DFT results

At the r2SCAN+U level, Cr$_{3}$VP$_{6}$O$_{24}$ (#1) shows an elastic tensor component C$_{44}$ of 47.0 GPa, an elastic tensor component C$_{55}$ of 44.0 GPa, an elastic tensor component C$_{66}$ of 61.3 GPa, an elastic tensor component C$_{14}$ of 0.9 GPa, an elastic tensor component C$_{15}$ of 7.1 GPa and an elastic tensor component C$_{16}$ of 1.7 GPa.